compound  space group  case  theory  remark  result
Ag8As(100) surface  I4/mmm  t_film = 17.3 Å  DFT (r2SCAN)  -  ⟨dNN⟩ 2.825 Å; z_max − z_min of the slab's atomic positions 15.87 Å; shortest interatomic contact 2.692 Å
Ca2In2S5  P-3m1  2D form, 1-layer  r2SCAN+D3(BJ)  -  conduction-band effective mass 0.23 m_e
Ti2Ge(001) surface  I4/mmm  t_film = 14.3 Å  LDA (VWN)  doubtful: it includes the strain energy of another functional's geometry  specific surface energy 1.75 J m-2
Zr3NbC2N2(11-20) surface  P-6m2  t_film = 4.8 Å  PET-OMat-S (machine-learned potential)  -  specific surface energy 2.48 J m-2